First-principles data

According to transition-state theory on ωB97M-V//r2SCAN+rVV10, the reaction C3H9Si* + H2 → C3H10Si + H* at a full inhibitor layer of (diethylamino)trimethylsilane (bound by SiMe3(NEt2) + H* → SiC3H9* + C4H11N; 2.7 per nm²) on amorphous Al₂O₃ with 7.2 OH per 100 Å² of surface (1.11 nm² cell, gas at 10 Pa) (remark: r2SCAN+rVV10 missed its lab check on layers' densities and losses; one patch of a glass that a learned potential made; the slab has a lower form; with estimated vibrations) has a log10 of the first-order rate constant for reaction of the adsorbed species, in s⁻¹, at 250 °C of -12.3.

At the transition-state theory on HSE06-D3(BJ)//r2SCAN+rVV10 level, the reaction PH3 → PH2* + H* (with the H going to the surface's O, opening one of the surface's Si-O bonds) on methyl-terminated amorphous SiO₂ with residual OH (2.8 Si-CH₃ and 1.4 OH per nm²), a model of SiOCH (1.45 nm² cell, gas at 10 Pa) (remark: r2SCAN+rVV10 missed its lab check on sticking probabilities; a lower path may exist; one patch of a glass that a learned potential made; the slab may have a lower form; with estimated vibrations) shows a log10 of the first-order rate constant for reaction of the adsorbed species, in s⁻¹, at 250 °C of -15.3.

According to transition-state theory on optB88-vdW//r2SCAN+rVV10, the reaction N-H* + Hf(MeCp)2Me(OMe) → N-Hf(MeCp)2(OMe)* + CH4 (Hf(MeCp)2Me(OMe) = methoxo(methyl)bis(methylcyclopentadienyl)hafnium) at a full inhibitor layer of acetylacetone (enol) (bound by Hacac + NH2* → C5H7O2* + NH3; 3.4 per nm²) on amorphous Si₃N₄ with 4.3×10¹⁴ cm⁻² NH₂ and 4.3×10¹⁴ cm⁻² NH (1.16 nm² cell, gas at 10 Pa) (remark: not checked against measurements; from a constrained structure, not a true saddle; its edge-sharing tetrahedra may be unusually reactive; one patch of a glass that a learned potential made; the slab has a lower form; with estimated vibrations) has a log10 of the first-order rate constant for reaction of the adsorbed species, in s⁻¹, at 250 °C of -64.0.

At the transition-state theory on rev-vdW-DF2//r2SCAN+rVV10 level, the reaction [C5H7O2]* + HfCp2Cl2 → Cl* + [C5H7O2]Hf(C5H5)2Cl* (HfCp2Cl2 = dichlorobis(cyclopentadienyl)hafnium) at a full inhibitor layer of acetylacetone (enol) (bound by Hacac → C5H7O2* + ½ H2; 2.5 per nm²), less one molecule per cell, on bare Ru(0001) slab (1.57 nm² cell, gas at 10 Pa) (remark: not checked against measurements; with estimated vibrations) shows a log10 of the first-order rate constant for reaction of the adsorbed species, in s⁻¹, at 250 °C of 6.6.